Simulation summary

formula  space group  method  result
CuHgZnGaTe$_4$  I$\bar{4}$  r2SCAN  energy above competing phases 11 meV/atom
Sc$_2$SeS$_2$  Immm  r2SCAN+rVV10  computed band gap 1.49 eV
Cu5Pt4O9  I-42m  r2SCAN+U  formation energy -0.72 eV per atom
ordered SnTe$_{0.2}$S$_{0.8}$  Pnma  r2SCAN  magnetic moment 0.00 μB per atom
Sc$_2$InS$_4$  C2/m  first-order quasi-harmonic phonons in HSE06 (with r2SCAN's k-mesh correction)  volume at 300 K with vibrations by HSE06 23.87 Å³ per atom; share of the positive part of the expansion at 300 K that modes with a negative Grüneisen parameter cancel, by HSE06 15 %
(110)-oriented GeAs surface  Pbam  r2SCAN  surface energy 0.51 J/m²
RuOsP$_8$  P$\bar{3}$1c  r2SCAN  magnetic moment 0.00 μB per atom
(100)-oriented alpha-LaS$_2$ surface  -  r2SCAN+rVV10  surface energy 0.74 J/m²
maricite-type AgMnVO$_4$  -  r2SCAN+U  magnetic moment 0.00 μB per atom
PdIn  P2$_1$3  r2SCAN+rVV10  magnetic moment 0.00 μB per atom
MnInAlS$_4$  I$\bar{4}$  r2SCAN  density 3.32 g/cm³; energy above competing phases 25 meV/atom; cohesive energy 4.04 eV/atom
InPbBi  P6$_3$mc  r2SCAN+rVV10  density 9.81 g/cm³; energy above competing phases 49 meV/atom; states at Fermi level 0.49 per eV per atom